| compound | space group | system | method | result |
|---|---|---|---|---|
| Li3Pd4Sb | I4/mmm | (100) surface | r2SCAN meta-GGA | WF 4.0 eV |
| Li2FeScSi4O12 | C2, No. 5 | - | r2SCAN+U | average volume per atom 11 Å3/atom |